Simulation summary

When the 193Ir Mössbauer spectrum of MnIr3Al4 [Pmmm] is calculated with r²SCAN, the average isomer shift relative to Ir metal is -0.29 mm/s.
We ran r²SCAN on the 193Ir Mössbauer spectrum of Y4Ir3Ga [Pmm2] and found that its average isomer shift relative to Ir metal is 1.88 mm/s.
We ran r²SCAN on the 193Ir Mössbauer spectrum of Ir3Zn8 [C2/m] and found that its average isomer shift relative to Ir metal is -0.99 mm/s.
When the 193Ir Mössbauer spectrum of ordered IrGe0.5Si0.5 [P21/m] is calculated with r²SCAN, the average isomer shift relative to Ir metal is -0.45 mm/s.